Calculated properties

formula	case	theory	remark	result
V_O with added S near the a-Al2O3/a-InGa3Zn2O8 interface	0.7 angstroms inside the Al2O3 (amorphous) from interface 1	TASK	one site in one model; a metastable level in HSE06; the passivant doesn't stay bonded at the defect; includes a wider rearrangement of the stack; an unsure charge correction; its depth differs with its charge; the same calculation in HSE06 missed its lab check	defect level (+6/+5) above EV of a-InGa3Zn2O8 2.06 eV; defect level (+5/+4) above EV of a-InGa3Zn2O8 0.47 eV
Hf-site Zn near the a-HfO2/a-InGa3Zn2O8 interface	at a depth of 0.9 Å in amorphous HfO2 from interface 2, 6-fold coordinated by O	TASK	one site in one model; one charge is only metastable; the glass itself may hold the carrier; includes a wider rearrangement of the stack; involves a charge at which the stack's own anions bond to each other; not converged with the cell's size; the same calculation in HSE06 missed its lab check	defect level (+2/+1) above EV of a-InGa3Zn2O8 -0.30 eV; defect level (+2/0) above EV of a-InGa3Zn2O8 -0.30 eV; defect level (+1/0) above EV of a-InGa3Zn2O8 -0.30 eV